crystal; symmetry; system; theory; result
ScAl3N4; Pm, No. 6; -; r²SCAN; "a-axis lattice constant 5.044 Å; unit-cell parameter b 3.202 Å; length of lattice vector c 5.611 Å; theoretical density 3.333 g/cm³; mean NN distance 1.902 Å; angle β between the conventional lattice vectors a and c 90.34 °"
MgSnO3; P21/m; -1.5% biaxial strain in the (001) plane; r²SCAN+D3(BJ); "a-axis lattice constant 5.607 Å; unit-cell parameter b 3.184 Å; length of lattice vector c 7.784 Å; theoretical density 4.770 g/cm³; mean NN distance 1.960 Å; minimum first-shell coordination distance d_min of O 1.931 Å"